the reaction AlCl3* → AlCl2* + Cl* on Al/Sc-terminated Al3Sc(111) precovered with 2.5 acac per nm², 2.03 nm² cell, acac: acetylacetonate | optB88-vdW//rev-vdW-DF2 (remark: the same calculation in rev-vdW-DF2 missed its lab check on clean surfaces' barriers; the barrier may be too high, as the path starts above the reactants' lowest state; the clean surface's cell may differ in width) | energy of the transition state less that on the clean surface, both relative to the gas: 0.33 eV
tetragonal P42/nmc HfO2 with Ba substituting 6.25% of the cation sites and charge-compensating vacancies on 3.12% of the O sites, lattice-matched to the polar phase's (111) plane under 0% biaxial strain, own minimum-energy orientation, cation disorder from a single Hf30Ba2O62 SQS | HSE06 on r2SCAN+rVV10 geometries (remark: not checked against measurements; the tetragonal cell is distorted, and is tetragonal only on average) | calculated band gap (counting any defect levels): 5.89 eV
ordered Hf0.5Zr0.5O2 (Pc), complex formed by an O vacancy and an Y substitutional on Zr (V(O)–Y(Zr)), O position, neighbour shell 1 Hf + 2 Zr averaging 2.11 Å, spin moment 0 μB at q = -1, 1 μB at q = -2, metastable at q = -1 | r2SCAN meta-GGA (remark: one charge is never the lowest (negative U); the pair isn't bound at some charges; this method missed its lab check) | transition level above valence band (-1/-2): 4.46 eV | transition level below conduction band (-1/-2): 0.00 eV
vapor-phase ligand metathesis of SiH2I2 with BCl3 giving SiHClI2 and BHCl2 | transition-state theory with Eckart tunneling on r2SCAN-D4//ωB97X-D3(BJ) (remark: not checked against measurements) | log10 of the rate constant in cm³ molecule⁻¹ s⁻¹ (100 °C, high-pressure limit): -26.9 | log10 of the rate constant in cm³ molecule⁻¹ s⁻¹ (200 °C, high-pressure limit): -24.4 | log10 of the rate constant in cm³ molecule⁻¹ s⁻¹ (300 °C, high-pressure limit): -22.8 | log10 of the rate constant in cm³ molecule⁻¹ s⁻¹ (400 °C, high-pressure limit): -21.6
gallium vacancy near the heterointerface of pseudomorphic Al0.25Ga0.75N grown on GaN(0001), 6.1 Å into the Al0.25Ga0.75N from interface 2, the N face, (000-1), of GaN against Al0.25Ga0.75N, at a site bonded to 4 N, Fermi level at the VBM of GaN, against α-Ga | HSE06 hybrid DFT (remark: one site in one model; a broken-symmetry spin state; a hybrid's energy for a metal is a doubtful reference; not checked against measurements) | formation energy (charge +1): 7.24 eV
bare Ta(110), surface Ta atom (bonded to 10 Ta, and to 2 C of the adsorbate; 0.1 Å above the adsorbate-free surface's top heavy atom) beside reacted hexafluorobutadiene (split into 4 × F (on Ta) and C4F2 (on Ta)), coverage 0.81 per nm² | r2SCAN+rVV10 (remark: other products may be lower) | shortest bond length Ta-Ta: 2.81 Å | longest bond length Ta-Ta: 3.34 Å | shortest bond length Ta-C (to the adsorbate): 2.31 Å | longest bond length Ta-C (to the adsorbate): 2.35 Å
bare a-InGaZnO4 (amorphous InGaZnO4) surface, band of the antisymmetric Al-C stretch of CH3 bonded to Al (mixed with the skeletal bend at Al bonded to two C and two O; one mode per cell) at the reacting site before the step AlMe2* → AlMe* + Me* (earlier: AlMe3 monomer dissociates at its bond to Me), cell covering 1.2 square nanometres | r2SCAN+rVV10 (remark: not checked against measurements; one small patch, and a learned potential made the glass) | infrared intensity (per cell, field normal to the surface): 0.3 km/mol
gaseous Si(OH)(OtBu)2, name: bis(tert-butoxo)(hydroxo)silicon | binary-encounter-Bethe (BEB) theory on G0W0 levels//ωB97X-D3(BJ) (remark: not checked against measurements) | total electron-impact ionization cross section at 8 eV: 0.0428 Å² | total electron-impact ionization cross section at 10 eV: 0.282 Å² | total electron-impact ionization cross section at 12 eV: 0.861 Å² | total electron-impact ionization cross section at 15 eV: 3.56 Å² | total electron-impact ionization cross section at 20 eV: 10.5 Å² | total electron-impact ionization cross section at 30 eV: 20.8 Å²
tetragonal (P42/nmc) HfO2 with Ba on 6.25% of the cation sites and Nb on 12.5% of the cation sites, stress-free, one quasi-random Hf26Nb4Ba2O64 cell | r2SCAN+rVV10 (remark: the tetragonal cell is distorted, and is tetragonal only on average; the cell is held, and may deform if free) | mean Born effective charge of Nb: 6.08 e | mean Born effective charge of Hf: 5.25 e | mean Born effective charge of Ba: 2.91 e | mean Born effective charge of O: -2.61 e
the aqueous cleavage of the Si-Ge bond of SiH2(GeH3)-GeH3 (a cluster model of SiGe) by F⁻, no further explicit waters, etchant at 1 mol/L, associative path | r2SCAN-D4/SMD//B3LYP-D4 (remark: this method missed its lab check; the change with temperature is unreliable; rough, as its top isn't a saddle; with so few waters the barrier may be far off; ωB97M-V's barriers for Ge and SiGe are far above those from measured etch rates) | log10 of the Eyring rate per bond in s⁻¹ (80 °C, 1 mol/L of etchant): 8.2
TiI4* + SiI3* → TiI3* + SiI4* on Si-terminated TiSi(210), indexed in the b < c < a setting | RPBE//rev-vdW-DF2 (remark: an adsorbate has partly split; further bonds break past the saddle) | activation barrier from the separately adsorbed reactants: 0.71 eV
cleavage of adsorbed H2O2 into 2 surface-bound OH fragments on the (110) surface of molybdenum already carrying 2.3 acetylacetonate groups per square nanometer, 1.75 nm² cell, acac: acetylacetonate | r2SCAN+rVV10//rev-vdW-DF2 (remark: the same calculation in rev-vdW-DF2 missed its lab check on clean surfaces' barriers; the layer rearranges into a lower form than its reference; the layer has a lower arrangement that the search missed; no saddle, as the path falls straight to the products; a reactant or product has no intact minimum) | energy of the proposed path's top above the separately adsorbed products: 5.18 eV
alpha-quartz SiO2 (P3_221), complex formed by an interstitial Cu atom and a Mg substitutional on Si (Cu(i)–Mg(Si)), charge +2, spin 3/2, about C1 symmetry, nucleus: Cu with 3 O at 1.85 to 1.94 Å, part of the defect, 3.95 Å from the atom with the most spin | DD-PBE0 on HSE06 geometries (remark: transition-metal guests' couplings missed their lab check; the orbital term is left out, and may be large) | axial ⁶³Cu hyperfine coupling b (A∥ = a + 2b): -102 MHz
alpha-Al2O3 (R-3c), Y on Al's site next to a vacancy of O, charge +1, spin 1/2, about C1 symmetry, nucleus: Y with 9 O at 2.07 to 3.04 Å, part of the defect, 3.06 Å from the atom with the most spin | HSE06 hybrid DFT (remark: the isotropic part lacks core polarization) | isotropic ⁸⁹Y hyperfine coupling a: -140 MHz | axial ⁸⁹Y hyperfine coupling b (A∥ = a + 2b): -12.4 MHz
amorphous phase of In-Ga-Zn-O with 1:2:1 cation stoichiometry, O atom (neighbours Ga at 1.86 Å (which has 4 O), Ga at 1.88 Å (4 O), Zn at 1.90 Å (3 O); 2.85 Å from the defect) at an O vacancy (charge +2; the missing O was bonded to 1 In, 1 Ga and 2 Zn; nearest metals Ga at 2.5 Å, In at 2.6 Å, Zn at 2.6 Å, Zn at 3.4 Å and Ga at 3.5 Å) | r2SCAN with a full core hole (remark: such values missed their lab check; a learned potential made the glass) | shift of the onset of the O K-edge absorption (relative to the same atom without the defect): 0.04 eV | shift of the centroid of the O K-edge absorption (relative to the same atom without the defect): 0.04 eV
zinc-blende AlP (F-43m), Ru on Al's site, charge +1 | r2SCAN meta-GGA | displacement of Ru from the lattice site: 0.01 Å
Ir (Fm-3m), free-standing 3.11 nm thick (111) film, 14 atomic layers, with 7.8 F atoms/nm² adsorbed in an ordered layer on the top face | r2SCAN meta-GGA | density of states at the Fermi level (per atom of the conductor): 0.991 states/(eV atom)
oxygen-vacancy–hydrogen complex near the interface of an amorphous La2O3 film on amorphous HfO2, d_int = 0.5 Å (in a-HfO2, from interface #1) | HSE06 hybrid DFT (remark: one site in one model; a metastable level; the passivant doesn't stay bonded at the defect; includes a wider rearrangement of the stack; this method missed its lab check) | transition level above valence band of amorphous La2O3 (+2/+1): 1.52 eV
monoclinic HfO2 (P21/c), Ca on Hf's site next to Zr on Hf's site, charge -1, spin 1/2, about C1 symmetry, nucleus: Hf with 7 O at 2.04 to 2.24 Å, 3.2 Å from the atom with the most spin | HSE06 hybrid DFT (remark: this charge is never the stable one) | net spin on the atom (in its Voronoi cell): -0.003 electrons | net d spin on the atom (in its PAW sphere): -0.002 electrons
dissociation of adsorbed MoOCl4 into adsorbed MoCl4 and O on H-covered, Si-terminated tetragonal MoSi2(112) (7.3 H nm⁻²), 1.24 nm² of surface per periodic cell | r2SCAN+rVV10//rev-vdW-DF2 (remark: the same calculation in rev-vdW-DF2 missed its lab check on clean surfaces' barriers; the barrier may be too high, as the path starts above the reactants' lowest state; the surface itself rearranges; the layer rearranges into a higher form than its reference, and a lower one may exist; any barrier to entering the layer is left out) | energy of the transition state relative to the gas-phase reactant: -1.54 eV
amorphous phase of In-Ga-Zn-O with 1:4:1 cation stoichiometry, Ga atom (bonded to 4 O at 1.83 to 1.89 Å) (the higher in coupling of 2 such), quenched sample no. 3, free of defects | LAK on r2SCAN geometries (remark: such values missed their lab check; a learned potential made the glass) | quadrupole coupling C_Q of ⁷¹Ga: -12.6 MHz
diamond cubic Si (Fd-3m), S on Si's site next to S on Si's site, charge +1, spin 1/2, about D3d symmetry, nucleus: Si with 1 S at 2.30 Å and 3 Si at 2.33 to 2.36 Å, with the most spin, mean of 6 alike | HSE06 hybrid DFT (remark: probably depends on the cell's size; sensitive to the k-mesh; the isotropic part lacks core polarization) | principal ²⁹Si hyperfine value (smallest in size): -10.5 MHz | principal ²⁹Si hyperfine value (middle in size): -10.7 MHz | principal ²⁹Si hyperfine value (largest in size): -24.9 MHz
rupture of the In–O bond of In(OH)2(H2O)-OIn(OH)2(H2O) (a molecular model of In2O3) on attack by acetic acid in water, pathway with the entering group first bound to the metal, at 1 M etchant with 3 more explicit waters | r2SCAN-D4/SMD//B3LYP-D4 (remark: this method missed its lab check; includes the metal's uptake of water; the metal may hold too few waters; forms with a further bridge, which can be much lower, were left out) | Gibbs energy of the product complex relative to the separated reactants (25 °C): -80.1 kJ/mol
Al(N(CH3)2)(Me-amd) adsorbed on Al/Cu-terminated θ-CuAl2(101), Me-amd: N,N'-dimethylacetamidinate | optB88-vdW//rev-vdW-DF2 (remark: the same calculation in rev-vdW-DF2 missed its lab check) | formation energy (against Al(s), CH4(g), NH3(g) and H2(g)): 2.95 eV
aqueous H2O2 oxidation of the Si-H bond of SiH(NH2)2-H, a model cluster for H-rich nitride or polysilazane, with 3 extra water molecules treated explicitly, 1 mol L⁻¹ etchant, oxidation via a multistep mechanism | ωB97M-V/SMD//B3LYP-D4 (remark: this method missed its lab check; probably too high, as this functional overestimates saddles with a long O-O bond) | electronic energy of the fifth transition state relative to the separated reactants (H-O forms, Si-H breaks and O-O breaks): -45.6 kJ/mol
HfO2/SiO2 on (001) Si0.75Ge0.25 coherently strained to silicon, Si atom (bonded to 1 F at 1.60 Å, 1 O at 1.65 Å, 1 Si at 2.31 Å and 1 Ge at 2.33 Å; bonded to the added F; 0.7 Å into the Si0.75Ge0.25 from the Si0.75Ge0.25/SiO2 interface at the channel's upper face) at a Si dangling bond (backed by one Ge, one O and one Si) with added F (charge 0; 0.2 Å into the Si0.75Ge0.25 from the Si0.75Ge0.25/SiO2 interface at the channel's upper face) in a stack | HSE06 ΔSCF (remark: atoms' shifts narrowly missed their lab check; one small model of the interface; the alloy is an ordered stand-in; the frozen core made Si's shifts 12% too large in test molecules) | core-level Si 2p binding-energy shift (relative to the same atom without the defect): 0.94 eV
beta-Ga2O3 (C2/m), Rh on Ga's site, octahedral Ga site, neutral, 1e20 defects/cm³ | HSE06 (partly with r2SCAN force constants) + T-matrix and Boltzmann transport (remark: the same calculation in r2SCAN missed its lab check; the longest shear waves are probably too slow) | mean phonon-defect scattering rate from the mass change alone (1 THz): 0.019 ns⁻¹
monoclinic (P21/c) ZrO2 with Zn on 6.25% of the cation sites and Mo on 6.25% of the cation sites, stress-free, one quasi-random Zr28Zn2Mo2O64 cell | r2SCAN+rVV10 | effective coordination number of O: 3.3 | mean bond length of O: 2.116 Å
shorted FeCAP made of (001)-oriented Pca21 HfO2 and Mo(110) electrodes, 8 cation planes thick, bcc Mo strained to fit the film, abrupt single-domain model, polarization counted from cubic fluorite, with 1 O removed for each outermost cation at its top interface | PBEsol on r2SCAN+rVV10 geometries (remark: not checked against measurements; an energy is sensitive to the k-mesh) | energy difference between the polarities (polarized up minus down): 0.37 J/m²
amorphous phase of In-Ga-Zn-O with 1:1:2 cation stoichiometry, Zn atom (bonded to 4 O; 3.21 Å from the defect) at an O vacancy holding one H (charge -1; as H on metal; the missing O was bonded to 1 In, 1 Ga and 1 Zn; nearest metals Ga at 1.7 Å, In at 2.2 Å, Zn at 2.4 Å, Zn at 3.1 Å and Zn at 3.2 Å) | LAK on r2SCAN geometries (remark: such values missed their lab check; a learned potential made the glass; it may ionize in a larger cell; metals trap two of the electrons, and in HSE06 such forms are almost never as stable as charge +1) | quadrupole coupling C_Q of ⁶⁷Zn: -19.6 MHz
CH3CHCH2(ads) → CH2CHCH2(ads) + H(ads) on Si-terminated IrSi(011), axes b < a < c, at an Si precoverage of 15.3 nm⁻², 1.57 nm² of surface per periodic cell | rev-vdW-DF2 (remark: not checked against measurements; the surface itself rearranges; an adsorbed state may be short-lived; the layer is metastable) | reaction energy (each species adsorbed separately): -0.02 eV
nitrided SiO2 layer on the basal faces of 4H-SiC, C atom (bonded to 4 Si at 1.79 to 1.86 Å; 2.7 Å from the defect's centre; 1.6 Å into the 4H-SiC from the interface at the Si face (0001) of 4H-SiC) at interstitial H (charge 0; spin moment 1 μB; 1.1 Å into the amorphous SiO2 from the interface at the Si face (0001) of 4H-SiC) in a stack | PBEsol ΔSCF on HSE06 geometries (remark: atoms' shifts narrowly missed their lab check; one small model of the interface) | initial-state part of the C 1s shift (relative to the same atom without the defect): 0.63 eV | final-state (screening) part of the C 1s shift (relative to the same atom without the defect): -0.07 eV